- Be2SiO4 [R-3]: PBE+D3 static permittivity 6.2 [expt.: static permittivity = 6.21 (phenakite)]
- Sr2Si5N8 [Pmn21], on the r2SCAN structure: evGW0 computed band gap 5.24 eV [expt.: optical gap = 4.4 eV (approximate, reflection spectrum)]